Computed values

Crystal; System; Theory; Remark; log10(k_des/s⁻¹) for molecular desorption at 150 °C; log10(k_des/s⁻¹) for molecular desorption at 250 °C
bare W(110); "tetrakis(dimethylamido)hafnium adsorbed on a full inhibitor layer of pyridine (bound by pyridine → C5H4N* + ½ H2; 4.7 per nm²), 1.48 nm² cell"; transition-state theory on optB88-vdW//r²SCAN+rVV10; "not checked against measurements; with estimated vibrations"; 10.4; 12.0
H/Si(100)-(2×1) at one H per dimer atom; acetylacetone (enol) adsorbed, surface cell area 1.18 nm²; transition-state theory on ωB97M-V//r²SCAN+rVV10; not checked against measurements; 11.9; 12.9